| Formula | Theory | Remark | Gibbs free energy of reaction at 298 K and 1 bar [kJ mol⁻¹] |
|---|---|---|---|
| the gas-phase reaction [Zn(SiH3)2]2 → 2 Zn(SiH3)2 | ωB97M-V//PBE0-D3(BJ) | not checked against measurements | -12 |